First-principles data

Sr3As4 (Fdd2) by fully quasi-harmonic phonons in HSE06 (with r2SCAN's k-mesh correction) => mean linear thermal expansion at 300 K in the full quasi-harmonic approximation by HSE06 17.5 10⁻⁶/K
orthorhombic La$_{2}$InTe (Cmcm) by fully quasi-harmonic phonons in HSE06 (with r2SCAN's k-mesh correction) => mean linear thermal expansion at 300 K in the full quasi-harmonic approximation by HSE06 12.4 10⁻⁶/K